Computed values

Calculations on Os on Al's site in wurtzite AlN [P63mc] (charge -2, spin 3/2, about C3v symmetry, nucleus: N with 3 Al at 1.82 Å and 1 Os at 2.10 Å, 2.1 Å from the atom with the most spin) with r²SCAN on HSE06 geometries yield a ¹⁴N nuclear quadrupole coupling constant of 1.80 MHz and a Voronoi spin population of the atom of 0.102 electrons.
Calculations on Pt on Ga's site in wurtzite GaN [P63mc] (charge +2, spin 1/2, about Cs symmetry, nucleus: N with 1 Pt at 1.96 Å and 3 Ga at 2.01 to 2.03 Å, 1.96 Å from the atom with the most spin) with r²SCAN on HSE06 geometries yield a ¹⁴N nuclear quadrupole coupling constant of 4.04 MHz and a Voronoi spin population of the atom of 0.068 electrons.
With r²SCAN on HSE06 geometries, we obtain for the Si_B–B_N pair in h-BN (at the measured lattice, charge 0, spin 1/2, about Cs symmetry, nucleus: N with 3 B at 1.45 to 1.46 Å, 3.18 Å from the atom with the most spin) a ¹⁴N nuclear quadrupole coupling constant of -0.16 MHz and a Voronoi spin population of the atom of 0.017 electrons.
Calculations on the Ge_Si–B_Si pair in beta-Si3N4 (charge 0, spin 1/2, about Cs symmetry, nucleus: N with 1 B at 1.58 Å and 2 Si at 1.73 Å, 2.59 Å from the atom with the most spin, mean of 2 alike) with r²SCAN on HSE06 geometries yield a ¹⁴N nuclear quadrupole coupling constant of -2.44 MHz and a Voronoi spin population of the atom of 0.033 electrons.